Calculations on substitutional Pt on the Rh site in copper rhodium selenide CuRh2Se4 (I4_1/amd, tetragonal) (substituted fraction x = 1/8) with DFT (r2SCAN) yield a length of lattice vector a of 7.303 Å, a c lattice constant of 10.34 Å, an avg. dopant–NN distance (6 neighbors) of 2.513 Å and a relative change in volume per atom of 0.710 %.
Calculations on the potassium silver titanium sulfide K2Ag2TiS4 (P1, triclinic) with DFT (LDA) yield a volume per atom of 22.5 Å³/atom.
Calculations on substitutional Zr on the Ta site in Ti-Ta-Nb-Ru compound Ti3Ta2NbRu6 (P-3m1, trigonal) (substituted fraction x = 1/8) with hybrid DFT (HSE06) yield a D(E) averaged from about 0.4 eV below to about 0.4 eV above EF of 0.638 states/eV per atom.
Calculations on Sc substituting for Se in beta-InSe (P63/mmc) (1 in 16) with rVV10 (remark: doubtful) yield a substitutional energy of 1.41 eV.
With PBEsol+SOC, we obtain for the GdZnPO(11-20) surface (R-3m, rhombohedral) (3.9 Å thick film) a total magnetic moment per atom of 1.74 Bohr magnetons per atom.
With DFT (r2SCAN), we obtain for the caesium uranate(100) surface (I4/mmm, tetragonal) (4.4 Å thick film) a surface energy per unit area of 0.49 J m-2.
With r2SCAN+rVV10, we obtain for a neutral Pd vacancy in Ti4Co3Pd (R-3m) (32-atom cell, from the pure elements) a formation energy E_f of 1.75 eV.
With DFT (r2SCAN), we obtain for the MgZn2SSe2(11-20) surface (P3m1, trigonal) (6.0 Å thick film) an electron affinity (EA) of 3.25 eV.